First-principles data

Compound & Symmetry & System & Theory & Remark & Result \\
\hline
vanadium aluminum carbide V$_2$AlC & P6$_3$/mmc & Be substitutional on vanadium & r2SCAN meta-GGA & - & magnetic moment of Be 0 μB; relaxation volume -1.3 Å³; shortest Be-C distance 1.87 Å \\
an extra Be atom in amorphous Ti35Al15N50 & - & relaxed from the largest voids, mean over sites & r2SCAN meta-GGA & a learned potential made the glass & magnetic moment of Be (at rest) 0 μB; distance from Be to its nearest atom (at rest) 1.64 Å \\